Calculations on Nb4Pt (space group No. 69) with WC yield an electronic DOS in a window of about ±0.4 eV centered on the Fermi energy of 1.026 states/eV per atom. With PET-OMAD-S (machine-learned potential), we obtain for W2GaC (space group No. 160) (+2.4% (0001) biaxial strain) a lowest q = 0 optical phonon frequency ν_opt (minus sign if imaginary) of 114.2 cm^-1. Calculations on ordered TaW0.5Mo0.5C2 (space group No. 25) with r²SCAN yield an electronic DOS in a window of about ±0.2 eV centered on the Fermi energy of 0.487 states/eV per atom. With PBEsol, we obtain for Li3Tl (space group Fm-3m) (-0.5% biaxial strain in the (111) plane) (remark: without LO-TO splitting) a highest Γ-point phonon frequency of 354 cm^-1.